Calculated properties

Q: What does a calculation of effective masses (r2SCAN on HSE06's structure, without spin-orbit coupling) give for tetragonal Ba₂HfS₄ (barium hafnium sulfide) [I4/mmm]?
A: The mean hole effective mass m_h* is 1.03 m₀, the DOS effective mass of electrons m_de is 0.93 m₀, the lightest principal electron mass is 0.20 m₀, the energy of the next band above the CBM at the same k-point, relative to the CBM is 1.02 eV, the hole density-of-states effective mass is 2.19 m₀ and the hole effective mass in the lightest direction is 0.57 m₀.